{"formula": "grain-boundary Bi in fcc Cu (Σ17 symmetric tilt, (410) plane, [001] axis)", "case": "one solute per 0.79 nm² of boundary area", "xc": "r²SCAN", "remark": "this method missed its lab check", "segregation energy from a substitutional site in bulk Cu (negative if bound) (most stable site) [eV]": -1.74}